With r²SCAN, we obtain for C4NbScZr2 (No. 10) an elastic constant (C44) of 174 GPa, an elastic constant (C55) of 179 GPa, an elastic constant (C66) of 172 GPa, an elastic constant (C15) of -15.0 GPa, an elastic constant (C25) of 10.8 GPa and an elastic constant (C35) of -2.6 GPa. Calculations on AsGaN2Ti4 (No. 187) with r²SCAN yield an electrons per atom (filled shells, Ti 3d) of 2.7, a band centre from the Fermi level (filled shells, Ti 3d) of -2.78 eV, an electrons per atom (filled shells, Ga 4s) of 1.2, a band centre from the Fermi level (filled shells, Ga 4s) of -6.33 eV, an electrons per atom (filled shells, Ga 4p) of 2.3 and a band centre from the Fermi level (filled shells, Ga 4p) of -2.83 eV. With r2SCAN shifted to the HSE06 gap, we obtain for CaLaMgNbO6 (Cm) a refractive index at long wavelengths of 2.06, an electronic permittivity of 4.24, a refractive index at 589 nm of 2.10, a birefringence at long wavelengths of 0.035, a birefringence at 589 nm of 0.037 and a Abbe number of 32. With HSE, we obtain for C2ISr2 (No. 2) a calculated band gap with spin-orbit coupling of 0.00 eV. With r²SCAN, we obtain for Ni2PdTe4 (No. 227) a mean Bader basin volume (Ni) of 12.5 Å³, a mean Bader basin volume (Pd) of 23.7 Å³ and a mean Bader basin volume (Te) of 28.0 Å³. With r²SCAN, we obtain for AgGeSr (No. 44) a mean interband ε2 from 800 to 2500 nm of 10. With r²SCAN, we obtain for MgIr2Al3 (Cmmm) a width of hyperbolic range of 0.05 eV and a mean interband ε2 from 800 to 2500 nm of 7.4. With r2SCAN+rVV10, we obtain for Ag2GeSe4Sr (No. 23) a distance to the next valence band of 1.77 eV. Calculations on CaCu10Sr (No. 47) with r²SCAN yield a reflectance (450 nm) of 55 %, a reflectance (550 nm) of 63 %, a reflectance (633 nm) of 65 % and a reflectance (650 nm) of 68 %. With r²SCAN, we obtain for BaCaGa4O8 (No. 162) a bulk over shear modulus of 2.24, a longitudinal sound speed of 5.88 km/s, a transverse sound speed of 3.11 km/s, a mean sound speed of 3.48 km/s, a Debye temperature of 433 K and a minimum lattice thermal conductivity of 1.2 W/(m K). With HSE, we obtain for ClOPa (No. 166) a calculated band gap of 1.2 eV. With r²SCAN, we obtain for CuGaRhTi (No. 216) a plasma frequency of 3.93 eV, a rms Fermi velocity of 3.31 ×10⁵ m/s and a resistivity times mean free path of 10.7 ×10⁻¹⁶ Ω m².